Relaxed structures from a DFT study of the ligand transfer F* + Hhfac → hfac* + HF, which hands hfac to a top Sn atom (originally bonded to 6 F) on SnF4(001)

They can include metastable forms and reference structures, such as a clean host or a free molecule. Learned potentials proposed many of the starting structures, and made any amorphous part.

A slab (C5F125HO2Sn30), relaxed in r2SCAN+rVV10 with the first 40 atoms held:
163
Lattice="12.8433 0 0 0.0001 12.8432 0 0 0 30" pbc="T T F"
F 6.421 -0.001 6
F 2.568 1.284 6
F 11.558 2.568 6
F 7.705 3.852 6
F 3.853 5.136 6
F 0 6.421 6
F 8.99 7.705 6
F 5.137 8.99 6
F 1.284 10.274 6
F 10.274 11.558 6
Sn 6.421 -0.001 7.871
F 4.495 0.642 7.851
F 10.916 0.641 7.852
Sn 2.568 1.284 7.872
F 0.641 1.926 7.852
F 7.064 1.926 7.851
Sn 11.558 2.568 7.872
F 3.21 3.21 7.852
F 9.632 3.211 7.852
Sn 7.705 3.852 7.872
F 5.779 4.495 7.852
F 12.201 4.494 7.852
Sn 3.852 5.137 7.872
F 1.926 5.779 7.852
F 8.348 5.779 7.852
Sn -0.001 6.421 7.871
F 4.495 7.063 7.851
F 10.916 7.063 7.852
Sn 8.99 7.705 7.872
F 0.642 8.347 7.852
F 7.063 8.348 7.852
Sn 5.137 8.989 7.872
F 3.21 9.632 7.852
F 9.633 9.632 7.852
Sn 1.284 10.274 7.872
F 5.779 10.916 7.852
F 12.201 10.916 7.852
Sn 10.274 11.558 7.872
F 1.927 12.2 7.852
F 8.348 12.2 7.852
F 0.001 -0.001 9.797
F 6.421 -0.001 9.762
F 2.574 1.283 9.761
F 8.972 1.277 9.802
F 5.146 2.551 9.844
F 11.555 2.569 9.761
F 7.705 3.849 9.762
F 1.289 3.852 9.814
F 3.854 5.132 9.761
F 10.278 5.148 9.801
F 0 6.421 9.761
F 6.42 6.422 9.82
F 2.565 7.695 9.806
F 8.987 7.71 9.761
F 5.136 8.992 9.762
F 11.556 8.99 9.815
F 1.288 10.273 9.761
F 7.694 10.29 9.844
F 3.872 11.565 9.814
F 10.268 11.559 9.761
Sn 0 -0.001 11.688
F 10.921 0.634 11.67
Sn 8.997 1.288 11.69
F 0.643 1.926 11.69
F 7.064 1.907 11.747
Sn 5.141 2.562 11.734
F 3.214 3.208 11.711
F 9.634 3.22 11.673
Sn 1.287 3.849 11.705
F 5.78 4.493 11.706
F 12.205 4.499 11.697
Sn 10.277 5.142 11.691
F 1.931 5.774 11.706
F 8.352 5.793 11.697
Sn 6.421 6.421 11.71
F 4.491 7.054 11.703
F 10.912 7.068 11.702
Sn 2.566 7.701 11.695
F 0.638 8.345 11.703
F 7.059 8.35 11.712
Sn 11.556 8.994 11.705
F 3.207 9.623 11.681
F 9.627 9.629 11.706
Sn 7.701 10.279 11.734
F 12.205 10.914 11.689
Sn 3.847 11.555 11.703
F 1.922 12.206 11.676
F 8.336 12.21 11.748
F 4.504 0.633 11.752
F 5.778 10.931 11.752
F 12.84 -0.001 13.579
F 2.529 1.314 13.649
F 9.095 1.333 13.57
F 5.13 2.588 13.625
F 11.621 2.577 13.631
F 1.295 3.861 13.595
F 7.69 3.899 13.614
F 10.275 5.14 13.582
F 6.424 6.42 13.602
F 12.835 6.421 13.637
F 2.563 7.704 13.586
F 5.14 8.952 13.637
F 11.545 8.98 13.597
F 7.72 10.254 13.624
F 3.747 11.508 13.582
F 10.316 11.507 13.626
F 3.881 5.132 13.657
F 8.972 7.707 13.663
F 1.221 10.275 13.653
F 6.4 12.834 13.854
F 7.239 1.877 15.431
F 8.413 12.369 15.418
F 4.419 0.465 15.463
F 10.993 0.621 15.529
Sn 2.584 1.274 15.538
Sn 11.575 2.564 15.518
F 9.669 3.263 15.509
Sn 7.715 3.825 15.502
Sn 3.86 5.141 15.543
F 1.928 5.785 15.527
Sn 12.841 6.42 15.525
F 10.909 7.056 15.548
Sn 8.977 7.696 15.549
Sn 5.122 9.008 15.526
F 3.168 9.581 15.548
Sn 1.26 10.278 15.54
F 5.599 10.958 15.467
Sn 10.249 11.569 15.513
F 0.671 1.959 15.624
F 3.243 3.203 15.598
F 5.783 4.465 15.627
F 12.218 4.489 15.571
F 8.31 5.765 15.581
F 4.528 7.064 15.576
F 0.617 8.351 15.567
F 7.063 8.378 15.609
F 9.604 9.637 15.625
F 12.157 10.886 15.641
F 1.841 12.22 15.573
Sn 6.413 12.838 15.764
O 5.812 1.212 17.364
F 2.649 1.251 17.416
F 11.501 2.547 17.393
F 7.741 3.71 17.383
F 3.787 5.218 17.412
F 0.004 6.419 17.399
F 9.019 7.602 17.418
F 5.124 9.057 17.405
F 1.303 10.277 17.415
O 7.04 11.626 17.362
F 10.147 11.663 17.393
C 6.253 1.252 18.556
F 5.186 3.367 18.648
C 7.334 11.955 18.554
F 8.366 9.823 18.656
C 7.065 0.319 19.176
C 5.708 2.416 19.402
C 7.947 10.828 19.403
F 8.965 11.299 20.129
H 7.378 0.476 20.197
F 4.752 1.936 20.213
F 6.678 2.931 20.162
F 7.007 10.375 20.247

A slab (C5F126H2O2Sn30), relaxed in r2SCAN+rVV10 with the first 40 atoms held:
165
Lattice="12.8433 0 0 0.0001 12.8432 0 0 0 30" pbc="T T F"
F 6.421 -0.001 6
F 2.568 1.284 6
F 11.558 2.568 6
F 7.705 3.852 6
F 3.853 5.136 6
F 0 6.421 6
F 8.99 7.705 6
F 5.137 8.99 6
F 1.284 10.274 6
F 10.274 11.558 6
Sn 6.421 -0.001 7.871
F 4.495 0.642 7.851
F 10.916 0.641 7.852
Sn 2.568 1.284 7.872
F 0.641 1.926 7.852
F 7.064 1.926 7.851
Sn 11.558 2.568 7.872
F 3.21 3.21 7.852
F 9.632 3.211 7.852
Sn 7.705 3.852 7.872
F 5.779 4.495 7.852
F 12.201 4.494 7.852
Sn 3.852 5.137 7.872
F 1.926 5.779 7.852
F 8.348 5.779 7.852
Sn -0.001 6.421 7.871
F 4.495 7.063 7.851
F 10.916 7.063 7.852
Sn 8.99 7.705 7.872
F 0.642 8.347 7.852
F 7.063 8.348 7.852
Sn 5.137 8.989 7.872
F 3.21 9.632 7.852
F 9.633 9.632 7.852
Sn 1.284 10.274 7.872
F 5.779 10.916 7.852
F 12.201 10.916 7.852
Sn 10.274 11.558 7.872
F 1.927 12.2 7.852
F 8.348 12.2 7.852
F -0.001 0.002 9.811
F 2.568 1.283 9.761
F 8.994 1.282 9.804
F 5.133 2.57 9.812
F 11.559 2.57 9.762
F 1.287 3.853 9.816
F 7.706 3.853 9.762
F 3.853 5.139 9.761
F 10.269 5.143 9.815
F 6.427 6.42 9.816
F 12.841 6.422 9.761
F 2.565 7.708 9.82
F 8.989 7.704 9.761
F 5.137 8.989 9.761
F 11.557 8.987 9.824
F 1.284 10.275 9.761
F 7.707 10.271 9.82
F 3.852 11.556 9.816
F 10.275 11.558 9.761
F 6.421 12.841 9.761
Sn 0.001 0 11.7
F 4.49 0.643 11.7
F 10.916 0.641 11.706
Sn 8.989 1.284 11.693
F 0.648 1.925 11.703
F 7.059 1.915 11.688
Sn 5.137 2.568 11.702
F 3.211 3.213 11.708
F 9.632 3.21 11.696
Sn 1.284 3.854 11.706
F 5.772 4.496 11.702
F 12.205 4.506 11.696
Sn 10.275 5.138 11.705
F 1.926 5.781 11.708
F 8.349 5.788 11.725
Sn 6.42 6.422 11.706
F 4.494 7.069 11.7
F 10.912 7.066 11.72
Sn 2.568 7.706 11.71
F 0.642 8.347 11.712
F 7.066 8.347 11.713
Sn 11.558 8.991 11.715
F 3.209 9.633 11.713
F 9.63 9.626 11.711
Sn 7.706 10.273 11.711
F 5.777 10.913 11.704
F 12.206 10.916 11.701
Sn 3.853 11.559 11.706
F 1.926 12.198 11.705
F 8.349 12.2 11.701
F 6.401 0.005 13.636
F 8.985 1.277 13.582
F 5.13 2.564 13.592
F 11.579 2.598 13.618
F 7.683 3.807 13.608
F 1.287 3.854 13.596
F 10.287 5.13 13.593
F 6.395 6.425 13.594
F 2.575 7.71 13.601
F 11.579 8.997 13.603
F 7.688 10.287 13.6
F 10.28 11.517 13.632
F 3.854 11.558 13.597
F 0.008 12.839 13.59
F 2.579 1.277 13.655
F 3.841 5.155 13.658
F 0.01 6.42 13.671
F 8.988 7.76 13.709
F 5.144 8.99 13.666
F 1.283 10.275 13.675
F 10.929 0.641 15.444
F 8.332 5.768 15.404
Sn 6.427 0.008 15.524
Sn 2.569 1.287 15.544
Sn 11.556 2.566 15.508
F 9.629 3.201 15.524
Sn 7.706 3.861 15.499
F 5.774 4.492 15.544
Sn 3.852 5.142 15.547
Sn 10.27 11.56 15.521
F 8.345 12.193 15.515
F 4.498 0.639 15.587
F 0.645 1.937 15.551
F 7.061 1.931 15.555
F 3.213 3.212 15.562
F 12.19 4.496 15.582
F 1.924 5.776 15.588
Sn 12.838 6.424 15.561
F 4.49 7.077 15.599
F 10.931 7.105 15.563
Sn 8.986 7.702 15.602
F 0.663 8.344 15.59
F 7.06 8.339 15.615
Sn 5.142 8.997 15.554
F 3.216 9.64 15.588
F 9.633 9.632 15.574
Sn 1.281 10.275 15.563
F 5.776 10.927 15.577
F 12.188 10.905 15.596
F 1.92 12.204 15.574
F 6.48 0.003 17.399
F 2.56 1.292 17.416
F 11.531 2.514 17.38
F 7.72 3.881 17.372
F 3.867 5.13 17.419
F 12.834 6.42 17.433
F 8.963 7.292 17.429
F 5.155 9.035 17.432
F 1.283 10.286 17.435
F 10.28 11.787 17.386
F 10.86 9.191 17.891
O 8.203 9.833 18.011
H 6.645 10.367 18.626
C 8.899 10.062 19.006
C 10.34 9.495 19.093
O 6.21 10.835 19.384
F 11.169 10.354 19.689
F 10.313 8.371 19.82
C 8.453 10.768 20.161
C 7.139 11.114 20.258
F 6.076 0.207 21.033
H 9.136 11.011 20.958
C 6.585 11.884 21.444
F 5.611 11.189 22.04
F 7.536 12.136 22.349

A slab (C5F126H2O2Sn30), relaxed in r2SCAN+rVV10 with the first 40 atoms held:
165
Lattice="12.8433 0 0 0.0001 12.8432 0 0 0 30" pbc="T T F"
F 6.421 -0.001 6
F 2.568 1.284 6
F 11.558 2.568 6
F 7.705 3.852 6
F 3.853 5.136 6
F 0 6.421 6
F 8.99 7.705 6
F 5.137 8.99 6
F 1.284 10.274 6
F 10.274 11.558 6
Sn 6.421 -0.001 7.871
F 4.495 0.642 7.851
F 10.916 0.641 7.852
Sn 2.568 1.284 7.872
F 0.641 1.926 7.852
F 7.064 1.926 7.851
Sn 11.558 2.568 7.872
F 3.21 3.21 7.852
F 9.632 3.211 7.852
Sn 7.705 3.852 7.872
F 5.779 4.495 7.852
F 12.201 4.494 7.852
Sn 3.852 5.137 7.872
F 1.926 5.779 7.852
F 8.348 5.779 7.852
Sn -0.001 6.421 7.871
F 4.495 7.063 7.851
F 10.916 7.063 7.852
Sn 8.99 7.705 7.872
F 0.642 8.347 7.852
F 7.063 8.348 7.852
Sn 5.137 8.989 7.872
F 3.21 9.632 7.852
F 9.633 9.632 7.852
Sn 1.284 10.274 7.872
F 5.779 10.916 7.852
F 12.201 10.916 7.852
Sn 10.274 11.558 7.872
F 1.927 12.2 7.852
F 8.348 12.2 7.852
F 0.003 -0.001 9.826
F 2.567 1.285 9.761
F 9.015 1.28 9.796
F 5.12 2.57 9.766
F 11.564 2.57 9.762
F 1.293 3.852 9.814
F 7.702 3.855 9.761
F 3.853 5.136 9.761
F 10.268 5.146 9.818
F 0.002 6.423 9.761
F 6.422 6.427 9.82
F 2.565 7.703 9.839
F 8.992 7.705 9.762
F 5.133 8.984 9.761
F 11.562 8.986 9.836
F 1.283 10.279 9.762
F 7.709 10.264 9.818
F 3.84 11.554 9.804
F 10.278 11.555 9.761
F 6.414 12.838 9.761
F 7.07 1.919 11.621
Sn -0.001 0.003 11.716
F 4.467 0.643 11.688
F 10.915 0.649 11.716
Sn 8.989 1.283 11.687
F 0.654 1.924 11.716
Sn 5.14 2.563 11.654
F 3.217 3.214 11.712
F 9.64 3.208 11.707
Sn 1.285 3.853 11.704
F 5.757 4.498 11.696
F 12.202 4.512 11.685
Sn 10.278 5.137 11.709
F 1.942 5.776 11.723
F 8.352 5.78 11.71
Sn 6.422 6.418 11.71
F 4.489 7.035 11.733
F 10.928 7.064 11.735
Sn 2.568 7.704 11.73
F 7.06 8.347 11.721
F 0.644 8.357 11.738
Sn 11.56 8.993 11.726
F 3.206 9.63 11.707
F 9.629 9.628 11.72
Sn 7.705 10.272 11.709
F 5.771 10.888 11.689
F 12.196 10.921 11.717
Sn 3.85 11.553 11.693
F 1.934 12.228 11.739
F 8.355 12.194 11.684
F 5.253 2.506 13.53
F 12.81 -0.001 13.602
F 8.942 1.281 13.577
F 7.692 3.832 13.63
F 1.207 3.893 13.584
F 10.284 5.142 13.598
F 6.436 6.404 13.597
F 2.591 7.72 13.617
F 11.543 9.025 13.615
F 7.692 10.28 13.601
F 3.877 11.527 13.579
F 6.423 12.785 13.58
F 11.577 2.595 13.692
F 0.082 6.475 13.744
F 8.991 7.715 13.697
F 5.124 8.903 13.724
F 1.293 10.337 13.708
F 10.2 11.583 13.688
F 2.589 1.528 13.82
F 3.767 4.955 13.837
F 9.611 3.209 15.544
Sn 7.679 3.829 15.516
Sn 6.308 12.77 15.463
F 4.385 0.347 15.556
F 10.794 0.711 15.597
F 7.006 1.857 15.582
Sn 11.583 2.619 15.581
F 12.246 4.555 15.616
F 5.888 4.712 15.647
F 8.436 5.73 15.624
Sn 0.087 6.506 15.632
F 10.959 7.109 15.599
Sn 9.014 7.693 15.584
F 7.054 8.269 15.634
Sn 5.086 8.828 15.608
F 3.212 9.636 15.632
F 9.593 9.667 15.634
Sn 1.317 10.435 15.594
F 5.817 10.819 15.622
F 12.18 11.005 15.622
Sn 10.241 11.604 15.572
F 1.951 12.349 15.607
Sn 2.611 1.559 15.711
F 0.519 1.683 15.708
Sn 3.76 4.857 15.725
F 4.484 6.897 15.732
F 0.614 8.485 15.658
F 8.255 12.244 15.676
F 4.28 2.826 15.789
F 2.067 6.083 15.794
F 2.104 3.604 15.967
F 7.724 3.73 17.411
O 6.128 0.126 17.467
F 11.467 2.667 17.455
F 12.816 6.479 17.504
F 9.009 7.703 17.46
F 5.126 8.95 17.482
F 1.311 10.422 17.471
F 10.215 11.65 17.45
F 2.666 1.322 17.575
F 4.046 4.836 17.622
F 7.589 10.809 17.985
H 4.957 3.514 18.24
O 5.332 2.594 18.301
C 6.781 0.123 18.553
C 7.361 11.615 19.02
C 6.234 2.424 19.195
C 6.893 1.22 19.397
F 6.049 4.723 19.664
F 8.479 11.771 19.72
F 6.441 11.039 19.806
C 6.525 3.583 20.157
H 7.536 1.139 20.262
F 7.826 3.704 20.383
F 5.91 3.333 21.323

A slab (C5F125HO2Sn30), relaxed in r2SCAN+rVV10 with the first 40 atoms held:
163
Lattice="12.8433 0 0 0.0001 12.8432 0 0 0 30" pbc="T T F"
F 6.421 -0.001 6
F 2.568 1.284 6
F 11.558 2.568 6
F 7.705 3.852 6
F 3.853 5.136 6
F 0 6.421 6
F 8.99 7.705 6
F 5.137 8.99 6
F 1.284 10.274 6
F 10.274 11.558 6
Sn 6.421 -0.001 7.871
F 4.495 0.642 7.851
F 10.916 0.641 7.852
Sn 2.568 1.284 7.872
F 0.641 1.926 7.852
F 7.064 1.926 7.851
Sn 11.558 2.568 7.872
F 3.21 3.21 7.852
F 9.632 3.211 7.852
Sn 7.705 3.852 7.872
F 5.779 4.495 7.852
F 12.201 4.494 7.852
Sn 3.852 5.137 7.872
F 1.926 5.779 7.852
F 8.348 5.779 7.852
Sn -0.001 6.421 7.871
F 4.495 7.063 7.851
F 10.916 7.063 7.852
Sn 8.99 7.705 7.872
F 0.642 8.347 7.852
F 7.063 8.348 7.852
Sn 5.137 8.989 7.872
F 3.21 9.632 7.852
F 9.633 9.632 7.852
Sn 1.284 10.274 7.872
F 5.779 10.916 7.852
F 12.201 10.916 7.852
Sn 10.274 11.558 7.872
F 1.927 12.2 7.852
F 8.348 12.2 7.852
F 0.001 -0.001 9.797
F 6.421 0 9.761
F 2.574 1.283 9.761
F 8.973 1.276 9.802
F 5.146 2.552 9.843
F 11.555 2.569 9.761
F 7.705 3.849 9.762
F 1.289 3.852 9.814
F 3.854 5.133 9.761
F 10.279 5.148 9.8
F 0 6.421 9.761
F 6.421 6.422 9.819
F 2.565 7.695 9.805
F 8.987 7.71 9.761
F 5.136 8.992 9.762
F 11.556 8.99 9.814
F 1.288 10.273 9.761
F 7.695 10.289 9.844
F 3.871 11.565 9.815
F 10.268 11.558 9.761
Sn 0.001 -0.001 11.688
F 10.921 0.634 11.67
Sn 8.997 1.288 11.69
F 0.643 1.926 11.691
F 7.064 1.906 11.746
Sn 5.141 2.562 11.733
F 3.215 3.207 11.711
F 9.634 3.22 11.673
Sn 1.287 3.849 11.704
F 5.781 4.493 11.705
F 12.205 4.499 11.698
Sn 10.277 5.141 11.69
F 1.931 5.774 11.705
F 8.353 5.793 11.697
Sn 6.421 6.421 11.71
F 4.492 7.055 11.703
F 10.912 7.068 11.703
Sn 2.566 7.702 11.695
F 0.639 8.346 11.702
F 7.059 8.351 11.712
Sn 11.556 8.993 11.705
F 3.207 9.623 11.682
F 9.627 9.629 11.706
Sn 7.702 10.279 11.734
F 12.205 10.914 11.689
Sn 3.847 11.555 11.703
F 1.922 12.206 11.677
F 8.335 12.211 11.748
F 4.505 0.633 11.752
F 5.779 10.932 11.752
F 2.534 1.314 13.649
F 9.094 1.333 13.57
F 5.132 2.589 13.624
F 11.615 2.576 13.628
F 1.295 3.862 13.594
F 7.693 3.898 13.612
F 10.275 5.139 13.581
F 6.424 6.42 13.601
F 12.836 6.424 13.635
F 2.563 7.704 13.586
F 5.142 8.956 13.639
F 11.545 8.981 13.596
F 7.721 10.255 13.625
F 3.749 11.509 13.583
F 10.316 11.511 13.624
F 12.841 12.842 13.578
F 3.879 5.131 13.654
F 8.971 7.707 13.662
F 1.222 10.273 13.653
F 6.399 12.833 13.86
F 7.242 1.877 15.432
F 8.414 12.369 15.424
F 4.42 0.466 15.472
F 10.991 0.622 15.533
Sn 2.584 1.275 15.538
Sn 11.575 2.565 15.515
F 9.668 3.262 15.516
Sn 7.714 3.826 15.5
Sn 3.859 5.142 15.541
F 1.927 5.784 15.526
Sn 12.841 6.42 15.524
F 10.909 7.056 15.544
Sn 8.978 7.696 15.548
Sn 5.123 9.009 15.528
F 3.168 9.581 15.549
Sn 1.261 10.278 15.54
F 5.599 10.959 15.475
Sn 10.25 11.569 15.511
F 0.671 1.96 15.615
F 3.245 3.203 15.599
F 5.782 4.467 15.622
F 12.216 4.49 15.563
F 8.311 5.765 15.583
F 4.527 7.065 15.571
F 0.616 8.352 15.572
F 7.063 8.378 15.61
F 9.605 9.638 15.62
F 12.158 10.887 15.638
F 1.843 12.22 15.57
Sn 6.414 12.839 15.77
O 5.817 1.219 17.369
F 2.64 1.253 17.417
F 11.513 2.551 17.39
F 7.733 3.714 17.382
F 3.788 5.221 17.41
F 0.001 6.414 17.398
F 9.022 7.607 17.417
F 5.123 9.051 17.407
F 1.302 10.28 17.414
O 7.036 11.631 17.371
F 10.149 11.657 17.392
C 6.275 1.269 18.554
C 7.347 11.968 18.556
F 5.17 3.364 18.654
F 8.35 9.822 18.665
C 7.092 0.338 19.171
C 5.746 2.439 19.401
C 7.962 10.843 19.408
F 6.739 2.987 20.104
F 9 11.308 20.106
H 7.415 0.501 20.188
F 4.839 1.957 20.265
F 7.032 10.415 20.277
